When Sr2Ag2Sn(110) surface in C2/c (terminated by Ag over Sr) is calculated with r2SCAN, the vacuum work function is 3.3 eV. When GdCu2Si2(001) surface in I4/mmm (terminated by half a plane of Gd over Si) is calculated with r2SCAN, the vacuum work function is 3.0 eV.